With HSE06 hybrid DFT, we obtain for a (100) film of FePd2Cu (about 8 Å thick ({110} on the underlying tetragonal axes), with Ag for the outermost Cu) (remark: doubtful: the cells may be in different spin or electronic states, so their differences needn't come from the stated change) a magnetic moment per atom of 0.99 Bohr magnetons per atom.

With r2SCAN meta-GGA, we obtain for B1 neptunium antimonide(001) surface (18.4 Å film) a magnetic moment per atom of 2.00 Bohr magnetons per atom.

With HSE06 hybrid DFT, we obtain for triclinic copper tungstate(100) surface (4.6 Å film) (remark: not the ground state) a magnetic moment per atom of 0.17 Bohr magnetons per atom.

Calculations on an ultrathin sheet of Cu2MoCl6 (space group R3) (1 layer) with r2SCAN+D3(BJ) yield a magnetic moment per atom of 0.22 Bohr magnetons per atom.

Calculations on a sheet of VOBr2 (space group Immm) (2 layers) with TM yield a magnetic moment per atom of 0.25 Bohr magnetons per atom.

With BEEF-vdW, we obtain for Fe7Ga3 (space group C2/m) a magnetic moment per atom of 1.59 Bohr magnetons per atom.

Calculations on U2Co2Sn (space group P4/mbm) with r2SCAN+SOC (remark: doubtful) yield a magnetic moment per atom of 0.46 Bohr magnetons per atom.

With HSE03, we obtain for L12 FePd3(311) surface (6.9 Å film) (remark: doubtful: the cells may be in different spin or electronic states, so their differences needn't come from the stated change) a magnetic moment per atom of 1.13 Bohr magnetons per atom.